First-principles data

compound & system & functional & remark & ΔE vs. Cl(ads) [eV] \\
\hline
interstitial chlorine just below the silicon-terminated (10-12) surface of TaSi2 & 1.0 Cl nm⁻², minimum-energy subsurface site no deeper than 2.15 Å & BEEF-vdW on rescaled rev-vdW-DF2 geometries & the same calculation in rev-vdW-DF2 missed its lab check on pure metals; a host atom moved far off its site; metastable, as a structure with a displaced host atom lies over 1 eV lower; reference state: a host atom moved far off its site & 6.98 \\